Computed values

crystal, space group, functional, remark, result
LiAg, P4/mmm, r2SCAN+D4, doubtful: the cell and its end members may not have kept one structure, energy of mixing from Li and Ag in the Fm-3m structure -149.3 meV/atom
Sc3PbSe4, Pm-3m, PET-OMAD-S (machine-learned potential), -, shear modulus (Hill average) 30.54 GPa; Young's modulus (Hill average) 80.72 GPa; highest zone-centre vibration of the computed cell 192.3 cm⁻¹; energy of mixing from ScSe and PbSe in the Fm-3m structure 171.1 meV/atom; Poisson's ratio (Hill average) 0.321; longitudinal speed of sound in a polycrystal 4.326 km/s